First-principles data

[PET-OMat-S (machine-learned potential)] CaPbSn₂Se₆ in P4/mmm: average volume per atom = 29.7 Å³/atom
[DFT-r2SCAN] InGa₃As₂Sb₂ in Amm2, +4.5% (010) biaxial strain: energy difference ΔE with respect to the unstrained lattice = 36.98 meV per atom, average in-plane stress (tensile positive) = 4.627 GPa